{"formula": "tetragonal Al2InBN4", "sg": "No. 111", "case": "+3.6% uniaxial deformation along [001]", "xc": "BLYP", "theoretical lowest direct bandgap [eV]": 2.328}
{"formula": "monoclinic Ga2CaO4", "sg": "No. 11", "case": "fixed CaAl2O4 cell", "xc": "DFT-LDA", "theoretical lowest direct bandgap [eV]": 4.017}
{"formula": "layered perovskite MgRb2F4", "xc": "HSE06 hybrid DFT", "theoretical lowest direct bandgap [eV]": 8.592}
{"formula": "trigonal Mg2BaN2", "sg": "No. 164", "xc": "DD-RSH-CAM", "theoretical lowest direct bandgap [eV]": 2.469}
{"formula": "tetragonal Cu2BaS2", "sg": "No. 141", "xc": "LC-ωPBE", "theoretical lowest direct bandgap [eV]": 7.365, "experiment": "Cu2BaS2 (α, Pnma): band gap = 2.3 eV"}
{"formula": "monoclinic PbBr3", "sg": "No. 12", "case": "+3.38% [100]/[010] shear strain", "xc": "DSH+SOC", "theoretical lowest direct bandgap [eV]": 3.284}
{"formula": "rhombohedral Sn2BaN2", "sg": "No. 166", "xc": "optB86b-vdW", "remark": "doubtful: the gap is so narrow that the bands may be crossed or inverted", "theoretical lowest direct bandgap [eV]": 0.184}
{"formula": "tI16-B2CO", "case": "under 5 GPa", "xc": "HSE06 hybrid DFT", "theoretical lowest direct bandgap [eV]": 5.000}
{"formula": "hexagonal AcNaSbH", "sg": "No. 187", "xc": "HSE06 hybrid DFT", "theoretical lowest direct bandgap [eV]": 1.215, "hole effective mass (harmonic mean over directions) [m₀]": 0.729}
{"formula": "tetragonal Al5PAs4", "sg": "No. 119", "xc": "HSE06 hybrid DFT", "theoretical lowest direct bandgap [eV]": 2.266}
{"formula": "rhombohedral IrNaS2", "sg": "No. 160", "xc": "HISS", "theoretical lowest direct bandgap [eV]": 2.777}
{"formula": "Rb3TlCl4", "sg": "I4/mmm", "case": "-3% biaxial strain in the (100) plane", "xc": "rev-vdW-DF2", "theoretical lowest direct bandgap [eV]": 3.619}